Formula  Space group  Case  Method  Remark  Result
single Mo adatom on the Cu(111) surface alloy with 25 at.% In in the outermost layer  -  -  r2SCAN+rVV10  functionals disagree on its spin; the added element's arrangement is assumed  shortest distance to an Cu atom at the transition state of the lowest-barrier hop 2.43 angstrom; h_TS of the easiest hop (zero at the clean surface's outermost atom) 1.43 angstrom; Bader charge at the transition state of the lowest-barrier hop 0.35 e; Hirshfeld spin moment (absolute value) of the diffusing adatom at the top of the lowest hopping barrier 3.98 Bohr magnetons
Si(100)-(2×1) slab fully Cl-capped at the dimers, one Cl per dimer atom  -  etch step (*Si)SiCl3 + HCl(g) → *SiH + SiCl4(g) (HCl breaking the last Si-Si back bond; once the site has reacted with 2 HCl), 1.18 nm² cell  HSE06-D3(BJ)//r2SCAN+rVV10  not checked against measurements; includes the strain of a crowded layer; other bonds change too  energy of reaction between the separated reactants and the separated products -1.26 eV; energy of the adsorbed product state with respect to the separated reactants -1.78 eV; desorption energy of the gaseous reaction product 0.52 eV
Y,F-codoped polar orthorhombic HfO2 (Pca2₁) with Y on 6.25% of cation sites and F on 3.12% of anion sites  -  stress-free, one quasi-random Hf30Y2O62F2 cell  HSE06  not checked against measurements  ⟨ε_∞⟩ 4.32
Mo3B2  P4/mbm  -  PBEsol  not checked against measurements  A_FS (sum of spin-up and spin-down) 34.7 Å⁻²; v_F (Fermi-surface average) 5.78 ×10⁵ m/s; DOS at E_F 0.472 states/(eV atom)
gaseous Sc(OMe)  -  name: methoxoscandium  ωB97X-D3(BJ)  -  r(Sc-O) 1.802 angstrom
selenium vacancy in free-standing single-layer 1T-PtSe2  -  -  r2SCAN+rVV10  such values missed their lab check  (1+/0) defect level above the top of the valence band 0.07 eV; (1+/0) defect level below the bottom of the conduction band 1.50 eV; absolute (+1/0) transition level (vacuum level = 0) -5.88 eV; (0/1-) defect level above the top of the valence band 1.47 eV; (0/1-) defect level below the bottom of the conduction band 0.10 eV; absolute (0/-1) transition level (vacuum level = 0) -4.48 eV
the reaction CCCCC* → CCCC* + C* on Al-terminated Al3Ta(110)  -  -  rev-vdW-DF2  this method missed its lab check  activation energy from the adsorbed reactant 1.27 eV
SiHCH3(ads) → SiCH3(ads) + H(ads) on Si-terminated RhSi(011) (MnP type, axes b < a < c)  -  -  optB88-vdW//rev-vdW-DF2  the same calculation in rev-vdW-DF2 missed its lab check  activation energy from the adsorbed reactant 0.37 eV
low-density non-crystalline InGaZnO4 (mass density 5.24 g/cm³)  -  O atom (bonded to 2 Ga and 1 Zn; 3.37 Å from the defect) at interstitial H (charge -1; as H on metal; nearest metals Zn at 1.7 Å, Zn at 1.8 Å, In at 3.1 Å, In at 3.4 Å and Zn at 3.7 Å)  LAK on r2SCAN geometries  such values missed their lab check; a learned potential made the glass; the structure isn't a minimum in HSE06; usually not the lowest form at this charge; includes a lasting rearrangement of the glass  ¹⁷O NMR quadrupolar coupling parameter C_Q 4.96 MHz
gas-phase reaction Zr(nBu)(NMe2)3 → ZrH(NMe2)3 + C4H8  -  C4H8: 1-butene  transition-state theory on ωB97M-V//PBE0-D3(BJ)  not checked against measurements  log10[k∞(200 °C)/s⁻¹] -1.5; log10[k∞(300 °C)/s⁻¹] 1.0; log10[k∞(400 °C)/s⁻¹] 2.8
Σ15 (5-12)[11-2] symmetric tilt grain boundary in fcc Rh  -  -  r²SCAN  this method missed its lab check  interfacial energy of the grain boundary 1.538 J m⁻²; area-normalised excess volume 0.33 angstrom
Cu substituting for Co at the coincidence interface of Si-terminated CoSi2(111) with N-terminated WC-type TaN(0001)  -  substituting for Co 1.4 Å from the interface plane, one solute atom per 0.86 nm², matched at 7:12 surface cells, rotated by 10.9°, TaN strained by -2.2% and -2.2%  r²SCAN  not checked against measurements; an idealized interface, with no sites tried inside the TaN; a lower structure may exist; the clean interface may be only metastable  ΔE_seg from a substitutional site in bulk CoSi2 (negative = attractive) 0.12 eV